{"formula": "Gd2Sc2Ge2O", "sg": "I4/mmm, no. 139", "xc": "r2SCAN", "V_zz(O) [×10²¹ V/m²]": 2.75, "η_Q(O)": 0.00, "O quadrupolar coupling constant C_Q (absolute value) [MHz]": 1.70, "highest ν_NQR(O) [MHz]": 0.510}
{"formula": "BaTiPt", "sg": "P4/nmm, no. 129", "xc": "r2SCAN", "calculated band-gap energy [eV]": 0.0}